According to r2SCAN, Na3LiPu2O6 in C2/m has a magnitude of the Pu spin magnetic moment with spin-orbit coupling of 3.38 μB.
At the r2SCAN+U level, PuCe<sub>3</sub>O<sub>4</sub>Cl<sub>4</sub> in No. 99 shows a magnitude of the Ce spin magnetic moment with spin-orbit coupling of 0.93 μB, a magnitude of the Pu spin magnetic moment with spin-orbit coupling of 4.24 μB and a net spin magnetisation including spin-orbit coupling of 7.82 μB per formula unit.